* a 5-layer stack of MoS2 in AbA BcB CaC AbA CaC stacking, sites lettered from the bottom, anions in capitals: r2SCAN+rVV10 (remark: not checked against measurements) CB edge position (K point) vs. top vacuum level -4.495 eV, wavefunction weight on layer 1 from the bottom at the conduction band edge E$_{c}$ 100 %, wavefunction weight on layer 2 from the bottom at the conduction band edge E$_{c}$ 0.00 %, wavefunction weight on layer 3 from the bottom at the conduction band edge E$_{c}$ 0.00 %, wavefunction weight on layer 4 from the bottom at the conduction band edge E$_{c}$ 0.00 %, wavefunction weight on layer 5 from the bottom at the conduction band edge E$_{c}$ 0.00 %
* 5-layer stack of WS2 in AbA BcB CbC BcB AbA stacking, sites lettered from the bottom, anions in capitals: r2SCAN+rVV10 (remark: not checked against measurements) conduction band minimum at 0.53 of the way along Γ–K relative to the top vacuum level -4.039 eV, wavefunction weight on layer 1 from the bottom at the conduction band edge E$_{c}$ 9 %, wavefunction weight on layer 2 from the bottom at the conduction band edge E$_{c}$ 24 %, wavefunction weight on layer 3 from the bottom at the conduction band edge E$_{c}$ 34 %, wavefunction weight on layer 4 from the bottom at the conduction band edge E$_{c}$ 24 %, wavefunction weight on layer 5 from the bottom at the conduction band edge E$_{c}$ 9 %
* a 5-layer stack of BN in Ab Bc Ab Bc Ca stacking, sites lettered from the bottom, anions in capitals: r2SCAN+rVV10 (remark: not checked against measurements) CBM at M vs. vacuum (top surface) -1.035 eV, wavefunction weight on layer 1 from the bottom at the conduction band edge E$_{c}$ 0.00 %, wavefunction weight on layer 2 from the bottom at the conduction band edge E$_{c}$ 9 %, wavefunction weight on layer 3 from the bottom at the conduction band edge E$_{c}$ 22 %, wavefunction weight on layer 4 from the bottom at the conduction band edge E$_{c}$ 37 %, wavefunction weight on layer 5 from the bottom at the conduction band edge E$_{c}$ 31 %
* 5-layer stack of WSe2 in AbA CaC AcA CaC AcA stacking, sites lettered from the bottom, anions in capitals: rev-vdW-DF2 with spin-orbit coupling (remark: not checked against measurements) conduction band minimum at 0.56 of the way along Γ–K relative to the top vacuum level -4.091 eV, wavefunction weight on layer 1 from the bottom at the conduction band edge E$_{c}$ 10 %, wavefunction weight on layer 2 from the bottom at the conduction band edge E$_{c}$ 31 %, wavefunction weight on layer 3 from the bottom at the conduction band edge E$_{c}$ 22 %, wavefunction weight on layer 4 from the bottom at the conduction band edge E$_{c}$ 30 %, wavefunction weight on layer 5 from the bottom at the conduction band edge E$_{c}$ 7 %